Calculated properties

water interstitial (H2O or 2 OH) in amorphous In-Ga-Zn oxide of atomic ratio In:Ga:Zn = 2:1:1, at a site beside a void where it rests at charge 0 as a whole molecule, with O bonded to Zn at 2.11 Å, Fermi level at the conduction band minimum, against water vapour; hybrid DFT (HSE06) (remark: a learned potential made the glass; not checked against measurements, and a related check on crystals missed; without dispersion; one site in one model); formation energy at charge 0 -0.89 eV
unsupported (101) slab of rutile TiO₂ (space group P42/mnm) containing 7 cation layers, zero adsorbate coverage; r2SCAN+rVV10 (remark: not checked against measurements); distance between cation planes 1 and 2, counting inward from the surface (average of top and bottom faces) 2.355 Å; distance between cation planes 2 and 3, counting inward from the surface (average of top and bottom faces) 2.550 Å; distance between cation planes 3 and 4, counting inward from the surface (average of top and bottom faces) 2.459 Å